Simulation summary

Task: estimate the r2SCAN+rVV10 result for the reaction O-W(NtBu)2(NMe2)* + N2H4 → O-W(NtBu)2(NHNH2)* + HNMe2 (co-reactant's ligand exchange; following O-H* + W(NtBu)2(NMe2)2 → O-W(NtBu)2(NMe2)* + HNMe2; the grafted W is bonded to one O of the surface) on α-cristobalite SiO2(101) surface with 4.9 single silanol groups/nm² (1.63 nm² surface cell).
Answer: new W-N bond length in the product 1.94 Å

Task: estimate the r2SCAN+rVV10 on rev-vdW-DF2 geometries result for an ordered monolayer of the amine C4H11N (R-NH2 → RNH2*, R = butyl) on bare MgO(100) (4.55 molecules per nm², 2 per cell) (remark: not checked against measurements).
Answer: energy change per molecule on reaction of the gas with the uncoated surface (negative if energy is released) -0.95 eV

Task: estimate the optB88-vdW//rev-vdW-DF2 result for RhCl(PF3)2 adsorbed on Rh(211) precovered with 4.5 Si per nm² (1.78 nm² cell) (remark: the same calculation in rev-vdW-DF2 missed its lab check on clean surfaces; a bond is so stretched that an adsorbate may be little more than its pieces; it may split as it lands).
Answer: adsorption energy (negative values indicate binding) -4.19 eV

Task: estimate the ωB97M(2) with measured sublimation enthalpies and rev-vdW-DF2's formation energy of the solid result for the reaction 1/2 [Cu(iPr-amd)]2(g) + 3 Al(C2H5)3(g) → CuAl2(s) + Al(iPr-amd)(C2H5)2(g) + 7/2 C2H4(g) + 7/2 C2H6(g) (iPr-amd: N,N'-diisopropylacetamidinate) (remark: the same calculation in ωB97M-V missed its lab check).
Answer: enthalpy of reaction at 298 K -1.67 eV

Q: What does HISS give for an O vacancy near the interface of amorphous Al2O3 on ZnO(11-20) (1.7 Å into the amorphous Al2O3 from interface 1, at a site bonded to 3 Al) (remark: one site in one model; a nearby site is lower; a lower state of another sort isn't counted; a lower structure may be missing; the same calculation in HSE06 missed its lab check)?
A: The disproportionation energy U_eff for 2 D^q → D^(q+1) + D^(q−1), q = +1 is -0.55 eV.

Q: What does optB88-vdW//rev-vdW-DF2 give for the reaction Mo((CH3)3CN)2Cl2* → Mo((CH3)3CN)2Cl* + Cl* on Mo(110) precovered with 3.4 C2H5 per nm² (1.75 nm² surface supercell) (remark: the same calculation in rev-vdW-DF2 missed its lab check on clean surfaces' barriers; the saddle has no imaginary mode on a rigid slab)?
A: The E_TS relative to the gas-phase reactant is -4.18 eV.

Q: What does PBEsol on HSE06 geometries give for a N–Y defect pair (N_{O}–Y_{Al}) in corundum (alumina) (charge 0, spin 1/2, about C1 symmetry, nucleus: Y with 5 O at 2.06 to 2.28 Å and 1 N at 2.31 Å, part of the defect, 2.31 Å from the atom with the most spin)?
A: The integrated spin magnetization in the atom's Voronoi volume is 0.027 electrons.

Q: What does r2SCAN ΔSCF on r2SCAN+rVV10 geometries give for a surface Zn atom (bonded to 3 O, and to Cl of the adsorbate; 1.4 Å below the adsorbate-free surface's top heavy atom; Zn-O 1.92 to 1.96 Å, Zn-adsorbate Cl 2.41 Å) beside intact adsorbed HfCl4 on hydroxylated wurtzite ZnO(0001) with a bridging OH density of 5.6 × 10¹⁴ cm⁻² (adsorbed at an areal density of 0.92/nm²) (remark: its lab check passed, but had no case like this; the slab has an unscreened polarization field; a bond of the surface opens)?
A: The final-state (screening) contribution to the Zn 2p3/2 binding energy shift from the substrate line is 0.02 eV.